Calculated properties

[r²SCAN shifted to the HSE06 gap] tetragonal AgFeOSe [P4/nmm, #129]: RI (long-wavelength limit) = 3.44, electronic dielectric constant = 11.9, n(589 nm) = 2.83, long-wavelength Δn = 0.272, birefringence (λ = 589 nm) = 1.089, direct absorption edge (α = 1 μm⁻¹) = 1.35 eV
[r²SCAN+rVV10 shifted to the HSE06 gap] triclinic C4H17N8O4PS2 [P-1, #2]: RI (long-wavelength limit) = 1.75, electronic dielectric constant = 3.05, n(589 nm) = 1.78, long-wavelength Δn = 0.189, birefringence (λ = 589 nm) = 0.210, Abbe number Vd = 28
[r²SCAN+U shifted to the HSE06 gap] monoclinic GeO5SrV [C2/c, #15]: RI (long-wavelength limit) = 2.04, electronic dielectric constant = 4.16, n(589 nm) = 2.13, long-wavelength Δn = 0.299, birefringence (λ = 589 nm) = 0.392, direct absorption edge (α = 1 μm⁻¹) = 2.67 eV
[r²SCAN shifted to the HSE06 gap] orthorhombic AuRb3Sn4 [Pmmn, #59]: RI (long-wavelength limit) = 3.31, electronic dielectric constant = 10.9, n(589 nm) = 3.07, long-wavelength Δn = 1.119, birefringence (λ = 589 nm) = 0.584, direct absorption edge (α = 1 μm⁻¹) = 1.24 eV
[r²SCAN shifted to the HSE06 gap] triclinic Al2CrS4 [P-1, #2]: RI (long-wavelength limit) = 2.45, electronic dielectric constant = 5.99, n(589 nm) = 2.58, long-wavelength Δn = 0.134, birefringence (λ = 589 nm) = 0.224, direct absorption edge (α = 1 μm⁻¹) = 2.51 eV
[r²SCAN+rVV10 shifted to the HSE06 gap] tetragonal AmCl6Na2 [P4_2/mnm, #136]: RI (long-wavelength limit) = 1.82, electronic dielectric constant = 3.31, n(589 nm) = 1.92, long-wavelength Δn = 0.068, birefringence (λ = 589 nm) = 0.183, direct absorption edge (α = 1 μm⁻¹) = 1.93 eV
[r²SCAN+rVV10 shifted to the HSE06 gap] triclinic C3H4N4 [P-1, #2]: RI (long-wavelength limit) = 1.81, electronic dielectric constant = 3.27, n(589 nm) = 1.86, long-wavelength Δn = 0.532, birefringence (λ = 589 nm) = 0.585, Abbe number Vd = 19
[r²SCAN+U shifted to the HSE06 gap] rhombohedral Ac2CoO6Zn [R-3, #148]: RI (long-wavelength limit) = 2.51, electronic dielectric constant = 6.31, n(589 nm) = 2.78, long-wavelength Δn = 0.007, birefringence (λ = 589 nm) = 0.017, direct absorption edge (α = 1 μm⁻¹) = 2.76 eV
[r²SCAN shifted to the HSE06 gap] orthorhombic Al5NaO12Ti2 [Pbam, #55]: RI (long-wavelength limit) = 1.86, electronic dielectric constant = 3.47, n(589 nm) = 1.90, long-wavelength Δn = 0.074, birefringence (λ = 589 nm) = 0.084, Abbe number Vd = 34
[r²SCAN shifted to the HSE06 gap] triclinic BO4V [P-1, #2]: RI (long-wavelength limit) = 2.01, electronic dielectric constant = 4.04, n(589 nm) = 2.08, long-wavelength Δn = 0.042, birefringence (λ = 589 nm) = 0.049, Abbe number Vd = 20
[r²SCAN+U shifted to the HSE06 gap] monoclinic AsBrO2V [P2_1/m, #11]: RI (long-wavelength limit) = 2.09, electronic dielectric constant = 4.36, n(589 nm) = 2.14, long-wavelength Δn = 0.103, birefringence (λ = 589 nm) = 0.109, Abbe number Vd = 27
[r²SCAN shifted to the HSE06 gap] tetragonal BaO7Rb2Ta2 [I4/mmm, #139]: RI (long-wavelength limit) = 1.97, electronic dielectric constant = 3.89, n(589 nm) = 2.02, long-wavelength Δn = 0.042, birefringence (λ = 589 nm) = 0.041, Abbe number Vd = 32
[r²SCAN+U shifted to the HSE06 gap] triclinic Cr2O15Ti6 [P-1, #2]: RI (long-wavelength limit) = 2.37, electronic dielectric constant = 5.63, n(589 nm) = 2.49, long-wavelength Δn = 0.150, birefringence (λ = 589 nm) = 0.163, Abbe number Vd = 15
[r²SCAN+U shifted to the HSE06 gap] orthorhombic CrIn2O8Sb [Cmmm, #65]: RI (long-wavelength limit) = 2.44, electronic dielectric constant = 5.95, n(589 nm) = 3.07, long-wavelength Δn = 0.498, birefringence (λ = 589 nm) = 1.042, direct absorption edge (α = 1 μm⁻¹) = 2.15 eV
[r²SCAN shifted to the HSE06 gap] Na10EuSn12 [I-43m]: RI (long-wavelength limit) = 3.63, electronic dielectric constant = 13.2, n(589 nm) = 4.42, direct absorption edge (α = 1 μm⁻¹) = 1.08 eV, theoretical E_onset − Eg = 0.06 eV, direct absorption edge (α = 10 μm⁻¹) = 1.68 eV
[r²SCAN+rVV10 shifted to the HSE06 gap] orthorhombic BrEuI [Pnma, #62]: RI (long-wavelength limit) = 2.02, electronic dielectric constant = 4.09, n(589 nm) = 2.08, long-wavelength Δn = 0.015, birefringence (λ = 589 nm) = 0.019, Abbe number Vd = 25